{"formula": "α-cristobalite SiO2(101) surface with 4.9 single silanol groups per nm²", "case": "band of the rock of CH3 bonded to C (mixed with the Si-O stretch of O bonded to Al and Si; the 2nd highest in wavenumber of 5 such; 3 modes per cell) at the reacting site after the step O-SiMe3* + [AlMe2(OiPr)]2 → O-Al2Me3(OiPr)2* + SiMe4 (earlier: SiMe3(NMe2) binds at O-H and loses NMe2 as HNMe2), 1.6 nm² cell", "xc": "GGA-PBEsol", "remark": "not checked against measurements; the product may have lower forms", "IIR per cell (E ⊥ surface) [km/mol]": 200}
{"formula": "amorphous 1:3:2 indium-gallium-zinc oxide", "case": "O atom (neighbours Ga at 1.93 Å (which has 5 O), Ga at 1.99 Å (5 O), Ga at 2.03 Å (4 O), In at 2.28 Å (5 O); 2.35 Å from the defect) at an O vacancy (charge 0; the missing O was bonded to 1 In and 2 Ga; nearest metals Ga at 1.6 Å, Ga at 1.8 Å, In at 2.5 Å, Ga at 3.0 Å and Zn at 3.2 Å)", "xc": "r²SCAN", "remark": "such values missed their lab check; a learned potential made the glass", "NQCC C_Q for ¹⁷O [MHz]": -2.05, "EFG asymmetry parameter η": 0.58}